Simulation summary

Crystal  Space group  System  Theory  Remark  Electronic density of states near the Fermi level (within about 0.4 eV) [states/eV per atom]
PtNi3Al4  #123  Ag dopant on a Ni site (site 2 of 2), x_Ag = 16.7%  WC  -  0.372
Ag  -  -  WC  doubtful  0.283
Zr2Ta5C7  #2  Hf dopant on a Ta site (site 1 of 3), substituted fraction x = 1/10  r²SCAN  -  0.274
NbMo3S8  #44  N dopant on a S site (site 4 of 4), x_N = 3.12%  r²SCAN  doubtful: the average over energy may be far from the value at the Fermi level itself, and can even change the other way  0.230
Na2CdPb  #216  neutral antisite Pb on the Cd sublattice, calculated in a cell of 32 atoms  GGA-PBEsol  -  0.260
Hf2CS  #166  -  MS2  doubtful  0.278
SnC  P3m1  N substituting for C (site 1 of 3), 8.33% N  LDA  -  0.122
Ge3Sn  #156  As dopant on a Ge site (next to 1 Ge and 3 Sn), substituted fraction x = 1/27  SCAN  -  0.142
Al  -  -  revPBE+D3(BJ)  -  0.388
SrSc2HfGe2  #107  neutral missing Ge atom (9-fold site), calculated in a cell of 30 atoms  r²SCAN  doubtful: the average over energy may be far from the value at the Fermi level itself, and can even change the other way  0.930
pyrite-type AuSb2  -  -  GGA-PBE  -  0.431
NbSnS2  #194  -  GGA-PBEsol  doubtful  0.341